First-principles data

According to rev-vdW-DF2, the reaction Rh(MeCp)(chd)* + O* → Rh(cyclo[C(CH2)CHCHCHCH])(chd)* + OH* on Rh(211) precovered with 7.9 O per nm² (1.78 nm² cell, chd: 1,3-cyclohexadiene) (remark: this method missed its lab check on clean surfaces' barriers; the layer rearranges into a higher form than its reference, and a lower one may exist; it binds differently on the clean surface; the clean surface's cell may differ in width) has a transition-state energy relative to that on the clean surface, both referenced to the gas phase of 2.75 eV.

At the r2SCAN+rVV10//rev-vdW-DF2 level, the reaction Ru(EtCp)(dmpd)* + O* → Ru(CH3C(CH)CHC(CH2)CH3)(EtCp)* + OH* on Ru(10-15) precovered with 5.9 O per nm² (1.69 nm² cell, dmpd: 2,4-dimethylpentadienyl) (remark: the same calculation in rev-vdW-DF2 missed its lab check on clean surfaces' barriers; the barrier may be far too high, as the path may not begin at the reactant's lowest pose; the layer rearranges into a higher form than its reference, and a lower one may exist; the search may have missed a lower arrangement of the layer; the clean surface's cell may differ in width; it binds differently on the clean surface) shows a transition-state energy relative to that on the clean surface, both referenced to the gas phase of 3.71 eV.

According to rev-vdW-DF2, the reaction MoO2(acac)2* → MoO2(CH3C(O)CC(CH3)O)(acac)* + H* on Mo(110) precovered with 1.1 acac per nm² (1.75 nm² cell, acac: acetylacetonate) (remark: this method missed its lab check on clean surfaces' barriers; the barrier may be far too high, as the path may not begin at the reactant's lowest pose; the search may have missed a lower arrangement of the layer; the clean surface's value is doubtful) has a transition-state energy relative to that on the clean surface, both referenced to the gas phase of 0.04 eV.